| Crystal | Space group | Method | Result |
|---|---|---|---|
| Ba2Ru2P2N | C2/m | r2SCAN meta-GGA | Im ε_inter at ħω = 3 eV 9.3; Im ε_inter at ħω = 5 eV 6.4 |
| Rb2CeUN4 | P2/m | r2SCAN meta-GGA | hull distance 0.0 meV atom⁻¹; cohesion energy 4.89 eV per atom; D_calc 6.80 g/cm3; formation energy with SOC -1.151 eV per atom |
| Sc4Pd3Ga16 | P4/mmm | r2SCAN meta-GGA | Bader partial charge averaged over Sc sites 1.47 e; Bader partial charge averaged over Pd sites -0.93 e; Bader partial charge averaged over Ga sites -0.19 e |
| K2ZrTeO6 | Fm-3m | r2SCAN meta-GGA | hull distance 0.0 meV atom⁻¹; cohesion energy 4.94 eV per atom; D_calc 5.02 g/cm3; formation energy with SOC -2.263 eV per atom |